{"formula": "KLiWO4", "sg": "Cc", "xc": "r²SCAN", "enthalpy of formation [eV atom⁻¹]": -2.4}
{"formula": "Na3YbF7", "sg": "Cm", "xc": "r²SCAN", "enthalpy of formation [eV atom⁻¹]": -3.1}
{"formula": "Sc4Ni2RhZn", "sg": "R-3m", "xc": "r²SCAN", "enthalpy of formation [eV atom⁻¹]": -0.6}
{"formula": "Hf₃Ti₇Ga₃Sb₃ (hafnium titanium gallium antimonide)", "sg": "P6̄2m", "xc": "r²SCAN", "enthalpy of formation [eV atom⁻¹]": -0.6}
{"formula": "Ni₈ZnSi₂ (nickel zinc silicide)", "sg": "C2/m", "xc": "r²SCAN", "enthalpy of formation [eV atom⁻¹]": -0.3}
{"formula": "Gd₃NSe₃", "sg": "Pnma", "xc": "r²SCAN", "enthalpy of formation [eV atom⁻¹]": -2.1}
{"formula": "Rb₄PuO₅ (rubidium plutonium oxide)", "sg": "I4", "xc": "r²SCAN", "enthalpy of formation [eV atom⁻¹]": -2.1}
{"formula": "Cs₈O₃I₂", "sg": "C2/m", "xc": "r2SCAN+rVV10", "enthalpy of formation [eV atom⁻¹]": -1.4}
{"formula": "K₃NaRu₂O₈ (potassium sodium ruthenium oxide)", "sg": "C2/c", "xc": "r²SCAN", "enthalpy of formation [eV atom⁻¹]": -1.5}
{"formula": "RbKRh₂O₄ (rubidium potassium rhodium oxide)", "sg": "P6̄m2", "xc": "r²SCAN", "enthalpy of formation [eV atom⁻¹]": -1.2}
{"formula": "Pd₂Pt₆B (palladium platinum boride)", "sg": "Fm3̄m", "xc": "r²SCAN", "enthalpy of formation [eV atom⁻¹]": -0.1}
{"formula": "Ga₃O₃N", "sg": "P1", "xc": "r²SCAN", "enthalpy of formation [eV atom⁻¹]": -1.6}
{"formula": "FrFeTe₂ (francium iron telluride)", "sg": "Immm", "xc": "r2SCAN+rVV10", "enthalpy of formation [eV atom⁻¹]": -0.6}
{"formula": "Sc₂ZrPd₄Ge₄ (scandium zirconium palladium germanide)", "sg": "Immm", "xc": "r²SCAN", "enthalpy of formation [eV atom⁻¹]": -0.8}
{"formula": "WFe₃Ir₄ intermetallic", "sg": "C2/m", "xc": "r²SCAN", "enthalpy of formation [eV atom⁻¹]": -0.2}
{"formula": "Sc₄MgCo intermetallic", "sg": "F4̄3m", "xc": "r²SCAN", "enthalpy of formation [eV atom⁻¹]": -0.1}